According to LMBJ, K4Au2PBi in No. 38 (-1% axial strain in the [100] direction) (remark: doubtful) has a hole mass (harmonic mean over directions) of 2.081 m_e. According to r2SCAN+rVV10, LiBa2O2F in No. 166 has a hole mass (harmonic mean over directions) of 2.230 m_e.